First-principles data

Crystal, Symmetry, Case, Method, d_min(Ga–Ga) [angstrom]
Ca6GaAu7, "R3, No. 146", dopants on nearby sites, r²SCAN, 2.555
Hf4Zn5GaAl6, "Cm, No. 8", far configuration, r²SCAN, 4.918